## Sr3CaAl8 [Cm]
LDA results
density of states within about 0.4 eV of the Fermi level: 0.510 states/eV per atom

## Tl2Fe3S4 [C2/m], neutral V_Fe center (site 1 of 2), 36-atom cell, from the pure elements
r2SCAN results
remark: doubtful: the cells may be in different spin or electronic states, so their differences needn't come from the stated change
formation energy: -4.95 eV